Calculated properties

We ran DFT (LDA) on B2 CoHf (Pm-3m) (on the lattice of CoIn) and found that its average DOS within approximately ±0.2 eV of the Fermi level is 0.972 states/eV per atom, its average electron speed at the Fermi level is 4.490 10⁵ m/s, its spin polarisation in the vicinity of the Fermi level is -4.29 % and its largest atomic spin magnetic moment is 0.150 Bohr magnetons.